When a freestanding sheet of HgHI [P1] (2-layer-thick film) is calculated with PBEsol+D3(BJ), the electron affinity is 4.2 eV. When Pb substituting for Bi in PdSn₆Bi₂ [P31m] (on 1 of 6 sublattice sites) is calculated with GGA-PBEsol, the density of states within about 0.4 eV of the Fermi level is 0.445 states/eV per atom. When CaIr₂SiGe (100) [I4mm] (6.2 Å thick film) is calculated with DFT-LDA, the work function is 4.6 eV. We ran HSE on Ni₆AgCu [P1̄] and found that its theoretical band gap is 0.0 eV. When WTiO₄ [I4̄m2] is calculated with HSE (remark: doubtful: it includes the strain energy of another functional's geometry), the formation energy is -2.4 eV per atom. When the (10-10) surface of Ca2Au6Sb [P-3m1] (16.5 Å film) is calculated with r2SCAN+rVV10 (remark: doubtful: it includes the strain energy of another functional's geometry), the surface energy is 1.1 J/m². We ran r2SCANh on As substituting for Se in kesterite-type Ag₂ZnGeSe₄ (on 1 of 16 sublattice sites) and found that its theoretical widest gap near the Fermi level is 0.742 eV, its theoretical gap between filled and empty levels is 0.742 eV, its net spin moment of the cell is 1 μB and its largest spin moment on one atom is 0.313 μB. We ran r2SCAN+D3(BJ) on a freestanding sheet of VPtSe₄ [C2/m] (layer number N = 1) and found that its mean distance to the nearest neighbour is 2.449 Å, its height between the outermost atoms is 3.316 Å, its lattice constant a is 3.585 Å and its lattice constant b is 5.893 Å. When As substituting for Te (next to 1 Mo and 2 Nb) in NbMo₃Se₆Te₂ [P1] (on 1 of 4 sublattice sites) is calculated with HSE06+D3(BJ) (remark: doubtful: it includes the strain energy of another functional's geometry), the substitution energy is 0.7 eV. We ran AM05 on Te substituting for S (site 2 of 2) in HfZr₃S₆ [C2/m] (on 1 of 18 sublattice sites) (remark: doubtful: the cells may differ in a second way, such as a distortion that only some of them made, so their differences needn't come from the stated change) and found that its density of states within about 0.4 eV of the Fermi level is 0.356 states/eV per atom. When a neutral O-site vacancy in AuO [C2/c] (32-atom simulation cell, O-rich chemical potentials) is calculated with r²SCAN, the formation energy is 1.7 eV. We ran r2SCAN+D3(BJ) on the (010) surface of Ba2HfOS3 [Immm] (7.5 Å film) and found that its ionization energy is 4.0 eV.